{"formula": "monoclinic Ga8 Ru3 Y3", "sg": "C2/m", "case": "Cu_Ru defect (4-fold site), substitution level 1/6", "xc": "PET-OMat-S (machine-learned potential)", "substitution energy [eV]": 0.2}
{"formula": "B2 CoAl", "case": "Ru_Co defect, substitution level 1/16", "xc": "GGA-PBEsol", "substitution energy [eV]": -0.2}
{"formula": "ZrCrNi4", "sg": "F-43m", "case": "Nb substituting for Zr, 1 in 4", "xc": "HSE", "remark": "not the ground state; doubtful", "substitution energy [eV]": 1.0}
{"formula": "rhombohedral Bi1 O6 Sr3", "sg": "R-3", "case": "Sn_Bi defect (site 2 of 2), substitution level 1/4", "xc": "SG4", "remark": "doubtful: it includes the strain energy of another functional's geometry", "substitution energy [eV]": -0.3}
{"formula": "monoclinic As1 Ga2 In3 Sb4", "sg": "C2", "case": "Si_Ga defect (site 2 of 2), substitution level 1/6", "xc": "GGA-PBEsol", "remark": "doubtful", "substitution energy [eV]": 1.1}
{"formula": "orthorhombic Mo1 S6 Se2 Ta3", "sg": "Imm2", "case": "N_S defect (site 2 of 3), substitution level 1/12", "xc": "rVV10", "substitution energy [eV]": 1.3}
{"formula": "monoclinic Al2 Ti5 Zn1", "sg": "C2/m", "case": "Cd_Al defect, substitution level 1/8", "xc": "vdW-DF2", "remark": "doubtful: it includes the strain energy of another functional's geometry", "substitution energy [eV]": 1.5}
{"formula": "ferroelectric LiTaO3", "sg": "R3c", "case": "Sc_Li defect, substitution level 1/8", "xc": "HSE", "remark": "doubtful: it includes the strain energy of another functional's geometry", "substitution energy [eV]": 0.4}
{"formula": "orthorhombic Mn1 S4 Y2", "sg": "Cmc21", "case": "O_S defect (site 4 of 4), substitution level 1/16", "xc": "r²SCAN+rVV10", "remark": "not the ground state; doubtful: it includes the strain energy of another functional's geometry", "substitution energy [eV]": -1.8}
{"formula": "Pt3Al", "sg": "Pm-3m", "case": "Pb substituting for Al, 1 in 8", "xc": "r²SCAN+SOC", "remark": "doubtful: it includes the strain energy of another functional's geometry", "substitution energy [eV]": 2.8}
{"formula": "cubic Ni3 Si1", "sg": "Pm-3m", "case": "Mn_Si defect, substitution level 1/8", "xc": "r²SCAN", "substitution energy [eV]": 1.3}
{"formula": "epsilon-W2C", "case": "Sb_W defect, substitution level 1/18", "xc": "r²SCAN", "substitution energy [eV]": 4.2}
{"formula": "orthorhombic O3 V1 Zn1", "sg": "Cmcm", "case": "Cl_O defect (4-fold site), substitution level 1/18", "xc": "GGA-PBEsol", "substitution energy [eV]": 3.9}
{"formula": "tetragonal Ca6 Mg2 Sr1", "sg": "P4/mmm", "case": "Y_Ca defect (site 2 of 3), substitution level 1/24", "xc": "r²SCAN", "substitution energy [eV]": 0.4}
{"formula": "CoNi3Si8", "sg": "Fmmm", "case": "As substituting for Si, 1 in 16", "xc": "GGA-PBEsol", "substitution energy [eV]": 1.1}
{"formula": "monoclinic Pt4 S4 Se1 Te3", "sg": "Cm", "case": "As_S defect (site 1 of 3), substitution level 1/12", "xc": "optB88-vdW", "remark": "doubtful: it includes the strain energy of another functional's geometry", "substitution energy [eV]": 0.5}
{"formula": "rhombohedral Ge5 S1 Se3 Te1", "sg": "R3m", "case": "Sn_Ge defect (next to 3 S), substitution level 1/20", "xc": "LDA", "substitution energy [eV]": -0.3}
{"formula": "trigonal O1 Zn1", "sg": "P3m1", "case": "Al_Zn defect (site 6 of 6), substitution level 1/18", "xc": "GGA-PBEsol", "substitution energy [eV]": -2.8}
{"formula": "trigonal Al1 As2 B3 P2", "sg": "P3m1", "case": "Se_P defect (site 1 of 2), substitution level 1/8", "xc": "PET-OMat-S (machine-learned potential)", "substitution energy [eV]": 1.7}
{"formula": "triclinic Al3 Ga1 In1 Sb5", "sg": "P1", "case": "Zn_Al defect (site 3 of 3), substitution level 1/9", "xc": "MS0", "remark": "doubtful: it includes the strain energy of another functional's geometry", "substitution energy [eV]": 0.8}
{"formula": "monoclinic As1 Cd1 Sb1 Sn1", "sg": "Cc", "case": "Ag_Cd defect, substitution level 1/8", "xc": "r²SCAN", "substitution energy [eV]": 1.0}
{"formula": "tetragonal Ag1 Ca4 Pd1", "sg": "P4/mcc", "case": "Pt_Pd defect, substitution level 1/4", "xc": "GGA-PBEsol", "substitution energy [eV]": -0.6}
{"formula": "triclinic As6 Ga5 In3 P2", "sg": "P1", "case": "Be_Ga defect (site 1 of 5), substitution level 1/10", "xc": "r²SCAN", "substitution energy [eV]": 0.8}
{"formula": "rhombohedral Hf3 N7 Zr4", "sg": "R3", "case": "Cl_N defect (site 2 of 3), substitution level 1/14", "xc": "HSE", "remark": "doubtful", "substitution energy [eV]": 4.5}
{"formula": "A15 V3Au", "sg": "Pm-3n", "case": "Li substituting for Au, 1 in 8", "xc": "HSE", "substitution energy [eV]": 1.6}
{"formula": "monoclinic Ag2 Au3 Sn2", "sg": "C2/m", "case": "Cd_Ag defect, substitution level 1/8", "xc": "GGA-PBEsol", "substitution energy [eV]": -0.1}
{"formula": "LuTlS2", "sg": "R-3m", "case": "In substituting for Tl, 1 in 7", "xc": "r²SCAN", "substitution energy [eV]": 0.4}
{"formula": "monoclinic As1 Cd1 Ge1 P1", "sg": "Cc", "case": "Se_P defect, substitution level 1/8", "xc": "MS1", "remark": "doubtful: it includes the strain energy of another functional's geometry", "substitution energy [eV]": 0.4}
{"formula": "rhombohedral Bi1 O3 Y1", "sg": "R3c", "case": "Si_Bi defect, substitution level 1/6", "xc": "HSE", "substitution energy [eV]": -1.0}
{"formula": "tetragonal Mo2 Ta1 Ti1", "sg": "P4/mmm", "case": "Sc_Ta defect, substitution level 1/8", "xc": "GGA-PBEsol", "substitution energy [eV]": 1.4}
{"formula": "orthorhombic Cs1 Na1 O3 Ti1", "sg": "Cmcm", "case": "H_O defect (6-fold site), substitution level 1/18", "xc": "TM", "remark": "doubtful: it includes the strain energy of another functional's geometry", "substitution energy [eV]": 5.2}
{"formula": "Ti2S3", "sg": "R-3", "case": "Cl substituting for S, 1 in 18", "xc": "r²SCAN+SOC", "remark": "doubtful: it includes the strain energy of another functional's geometry", "substitution energy [eV]": 0.0}